Cl substituting for Se (Cl_Se) (site 3 of 3) in ordered Mg₀.₃₇₅Zn₀.₆₂₅S₀.₆₂₅Se₀.₃₇₅ (Pm) (1 out of 6) was studied in HSE06, where its substitution energy E_sub equals 1.63 eV.
Within r²SCAN, ZrPdIn2 (P4/mmm) is found to have a mean density of states in a window of roughly ±0.4 eV centred on EF of 0.423 states/eV per atom.